YAlSi2O7 (C2) by PBEsol -> effective mass of electrons 0.48 m_0
W3VS8 (Pmm2), +3.6% shear deformation between [001] and [100] by LDA -> DOS within ~0.4 eV of E_F 0.238 states/eV per atom
BiAlO3 (R3c), on the lattice of BiRuO3 by LAK (remark: doubtful: it relaxed to a cell whose proportions differ from the given one's by over 8%) -> calculated band-gap energy 3.2 eV
copper(II) chloride, freestanding sheet, biaxial in-plane strain ε = +1% by r2SCAN -> magnetization M 0.0 μB/atom
Li2PbHfSe4 (Pmm2), under an applied pressure of 2 GPa by PBEsol -> longest Se–neighbour distance in the first coordination sphere 2.836 Å, volumetric change -5.080 %
fcc lanthanum (Fm-3m) by PBEsol -> bulk modulus 26 GPa [measured: bulk modulus = 24.8 GPa (fcc)]
Heusler MnNi2Ge by r2SCAN -> calculated band-gap energy 0.0 eV
SnSSe (P2/m) by PBE+D3(BJ) -> calculated minimum vertical band gap 0.926 eV
Sn3P4 (P63/m) by r2SCAN -> ΔE_f 0.2 eV per atom
Mo2Cr2CN3 (P-3m1) by PBEsol -> ΔE_f -0.5 eV per atom
tetratantalum hafnium pentacarbide (C2/m) by PET-MAD-S 1.6 (machine-learned potential) -> isotropic shear modulus μ (Hill approximation) 144.1 GPa, polycrystalline Young's modulus (Hill) 362.2 GPa [measured: HfTa4C5 (Fm-3m): Young's modulus = 459 GPa (ceramic, hot-pressed, 6.6% porosity)]
NbSe2Br2 (C2/m), +2.4% biaxial strain in the (001) plane by PBE+D3(BJ) (remark: doubtful) -> direction-averaged hole mass m_h (harmonic mean) 1.519 m_0
HfSnS4 (P-3m1), +1% strain along [11-20], no Poisson relaxation by PBE+D3(BJ) -> average distance from each atom to its closest neighbor 2.559 Å, shortest S–neighbor distance in the first coordination shell 2.547 Å, longest S–neighbour distance in the first coordination sphere 2.583 Å
Al2CS (R3m), (0001) in-plane biaxial strain of -2% by MACE-MPA-0+D3(BJ) (machine-learned potential) -> average volume per atom 15 Å3/atom
HgCdSTe (R3m), at 0.5 GPa by PBEsol -> average volume per atom 29 Å3/atom
Sc2SeTe2, sheet by HSE06 (remark: doubtful) -> electron affinity χ 4.4 eV
Cu2CdSnO4 (P-3m1) by PBE+D3(BJ) -> average volume per atom 13 Å3/atom
2H-zinc sulfide, input structure: wurtzite (B4) by PET-OMAD-S (machine-learned potential) -> E − E(P63mc, form 1) 1.63 meV/atom
Sc2GaN3 (C2/m) by PBE -> shortest Ga–neighbor distance in the first coordination shell 2.143 Å, longest Ga–neighbour distance in the first coordination sphere 2.281 Å
W2Se3S, freestanding sheet by PBE -> effective mass of electrons 0.36 m_0
MgCd2Se3 (P63mc) by AM05 -> C33 74.28 GPa, C44 13.49 GPa, Hill-averaged Poisson ratio 0.357, longitudinal acoustic velocity (polycrystalline average) 3.782 km s⁻¹, polycrystalline shear wave velocity 1.783 km s⁻¹, θ_D from elastic constants 195.8 K
PbGe3Se4 (Pm), (001) in-plane biaxial strain of +3% by B3LYP -> calculated minimum vertical band gap 2.022 eV
ScPb2NbO6 (Pmm2), -3% biaxial strain in the (010) plane, other dimensions held by PBEsol -> average distance from each atom to its closest neighbor 2.023 Å, shortest O–neighbor distance in the first coordination shell 1.839 Å, longest O–neighbour distance in the first coordination sphere 2.142 Å
AlAsO4 (I-4) by TPSS -> calculated band-gap energy 4.5 eV
NiCuAl (I4mm), (100) in-plane biaxial strain of -1% by PBEsol (remark: doubtful) -> mean biaxial stress (tension positive) 0.050 GPa
γ-Ge3N4 (Fd-3m) by PBEsol (remark: doubtful) -> ΔE_f -0.2 eV per atom [measured: Ge3N4 (phase not stated): formation enthalpy = -15.7 kcal/mol (298 K)]
MgGeZn4O6 (P3m1) by MACE-MPA-0 (machine-learned potential) -> average volume per atom 13 Å3/atom
zinc gallate spinel, uniaxially strained by +1% along [111] by GFN1-xTB (tight binding) -> average volume per atom 12 Å3/atom
HfZrO4 (P-4m2), -1.6% uniaxial strain along [110] by PBE -> calculated minimum vertical band gap 4.291 eV
GeBi2Te4, sheet by SCAN (remark: doubtful) -> electron affinity χ 4.4 eV
Ga2Sb2S3Te3 (Cm) by PBE (remark: doubtful: it includes the strain energy of another functional's geometry) -> ΔE_f -0.3 eV per atom
Hg4MgTe5 (Imm2) by MACE-MPA-0+D3(BJ) (machine-learned potential) -> ΔE_f -0.2 eV per atom